First-principles data

When Li2Ti4O9 (space group C2/m) is calculated with r²SCANh, the total (electronic + ionic) dielectric constant is 17.2.

When cubic boron arsenide (space group F-43m) is calculated with r2SCAN, the total (electronic + ionic) dielectric constant is 9.4.

When MgCd2Te3 (space group Cc) is calculated with r²SCAN+rVV10, the total (electronic + ionic) dielectric constant is 9.2.

When AgMnVO4 (space group Pnma) is calculated with r²SCAN+U, with HSE06's ε∞, the total (electronic + ionic) dielectric constant is 15.4.

We ran r²SCANh on La3SbO3 (space group C2/m) and found that its total (electronic + ionic) dielectric constant is 26.1.

When Rb2Mo(O2)4 (space group P21/c) is calculated with r²SCANh, the total (electronic + ionic) dielectric constant is 6.7.

We ran r2SCAN on sinhalite (MgAlO(BO3)) and found that its total (electronic + ionic) dielectric constant is 8.4.

We ran r²SCAN+U, with HSE06's ε∞ on In2VO5 (space group Pnma) and found that its total (electronic + ionic) dielectric constant is 18.5.